Computed values

Q: What does r²SCAN give for the GaAl4As5(010) surface [Cm] (film 6.0 angstroms in thickness)?
A: The electron affinity is 4.94 eV.

Q: What does GGA-PBE give for the zircon-type HfSiO4(110) surface (film 7.0 angstroms in thickness)?
A: The electron affinity is 3.53 eV.

Task: estimate the r²SCAN+D3(BJ) result for an isolated sheet of AlSe [C2/m] (1 monolayer).
Answer: electron affinity 3.37 eV

Q: What does GGA-PBEsol give for the (010) surface of Zn2NCl [Pna21] (10.9 Å film)?
A: The electron affinity is 4.15 eV.

Q: What does HSE06@PBE give for the anatase-type ZrO2(100) surface (film 10.1 angstroms in thickness)?
A: The electron affinity is 2.06 eV.
In the lab, ZrO2 (phase not stated) shows an electron affinity of 2.4 eV.

Q: What does GGA-PBE give for the α-quartz SiO2(0001) surface [P3221] (film 9.1 angstroms in thickness)?
A: The electron affinity is 4.55 eV.
Measurements on SiO2 (amorphous) find an electron affinity of 0.9 eV (298 K).

Task: estimate the HSE result for an isolated sheet of GeS.
Answer: electron affinity 2.92 eV

Q: What does LDA give for the β-GaN(110) surface (film 11.1 angstroms in thickness)?
A: The electron affinity is 4.47 eV.
As measured, GaN (P63mc) has an electron affinity of 4.1 eV (n-type).

Task: estimate the HSE result for the (010) surface of marcasite FeS2 [Pnnm] (8.1 Å film) (remark: doubtful).
Answer: electron affinity 4.50 eV

Task: estimate the PBE+D3(BJ) result for a sheet of MgSn3O4 [I4mm] (1 layer) (remark: doubtful).
Answer: electron affinity 1.94 eV

Q: What does BLYP give for an isolated sheet of WMoSe4 [Pmmn] (N = 2 layers)?
A: The electron affinity is 3.61 eV.

Q: What does r²SCAN give for the (010) surface of Ta2O5 [Pmmn] (13.0 Å film)?
A: The electron affinity is 4.42 eV.
Measurements on Ta2O5 (phase not stated) find an electron affinity of 3.3 eV.

Task: estimate the GGA-PBE result for the ullmannite-type PdSbSe(001) surface (film 6.3 angstroms in thickness).
Answer: electron affinity 4.65 eV

Task: estimate the LDA result for the GaAlN2(11-20) surface [P3m1] (film 9.5 angstroms in thickness).
Answer: electron affinity 3.92 eV

Q: What does HSE06@PBE give for an isolated sheet of GeC [P-6m2] (N = 2 layers) (remark: doubtful)?
A: The electron affinity is 2.58 eV.

Q: What does LDA give for the CdZnSe2(11-20) surface [R3m] (film 12.6 angstroms in thickness)?
A: The electron affinity is 4.61 eV.